Simulation summary

| crystal | space group | system | theory | remark | result |
|---|---|---|---|---|---|
| CuRh₂Si | Fm-3m, no. 225 | - | r²SCAN+rVV10 | - | mean atomic volume 12.3 Å3/atom |
| InAg₂ | Fd-3m, no. 227 | - | HSE06 | without LO-TO splitting | top zone-centre optical mode 227 cm-1 |
| InGaBP3 | P63mc | - | sX-LDA | - | calculated minimum direct band gap 0.242 eV |
| CaRbCsI₄ | I4mm, no. 107 | - | LDA | without LO-TO splitting | top zone-centre optical mode 221 cm-1 |
| Ge₄SiC₃ | P3m1, no. 156 | - | LDA | doubtful: it includes the strain energy of another functional's geometry | E_form 0.38 eV per atom |
| InZnHfSc | P4mm, no. 99 | - | PET-OMat-S (machine-learned potential) | - | E_form -0.27 eV per atom |
| Mo2AlSb3 | P-4m2 | - | PBEsol | - | E_form 0.03 eV per atom |
| Pd₂Te | P6₃/mmc, no. 194 | - | optB86b-vdW | - | density of states N(E) averaged over approximately EF ± 0.2 eV 0.595 states/eV per atom |
| InNiRuSc | F-43m, no. 216 | - | HSE06 | - | elastic modulus C44 89.15 GPa; Poisson's ratio (Voigt–Reuss–Hill average) 0.287; polycrystalline longitudinal elastic wave velocity vl 5.464 km s⁻¹; transverse sound velocity vt of the polycrystalline aggregate 2.988 km s⁻¹; Debye temperature from elastic constants 396.1 K |
| NiHfTi | Fmmm, no. 69 | - | HSE12+SOC | - | density of states N(E) averaged over approximately EF ± 0.2 eV 0.535 states/eV per atom |
| niobium diphosphide | C2/m, no. 12 | - | PET-OMAD-S (machine-learned potential) | - | mean atomic volume 15.6 Å3/atom |
| Be₂MgSeS₂ | Cc, no. 9 | -1.2% uniaxial strain along [001] | HSE06 | - | lattice parameter a 6.309 Å; cell parameter along the b axis 11.26 Å; lattice constant c 6.264 Å; ρ_calc 2.908 g/cc; mean nearest-neighbor separation 2.170 Å; shortest Mg–neighbor distance in the first coordination shell 2.401 Å |
| PbGe2 | C2/m | - | vdW-DF-cx | - | density of states N(E) averaged over approximately EF ± 0.4 eV 0.314 states/eV per atom |
| AlSiO₃ | P-31m, no. 162 | - | PET-MAD-S 1.6 (machine-learned potential) | - | bulk modulus 161 GPa |
| Pb₂K₂S₃ | C2/m, no. 12 | - | PBEsol | - | mean atomic volume 32.1 Å3/atom |
| Nb₅TaHf₂S₁₂ | P1, no. 1 | - | r2SCAN | - | conduction-band effective mass 0.53 m0 |